Computed values

Calculations on InAlSb2 in I-42d with PET-OMAD-S (machine-learned potential) yield an incompressibility of 47 GPa.